Computed values

Q: What does r²SCAN give for GdNi2Pd2In [Imm2] (remark: doubtful: the cell and its end members may not have kept one structure)?
A: The energy of mixing from GdNi4In and GdPd4In in the F-43m structure is 3.567 meV/atom.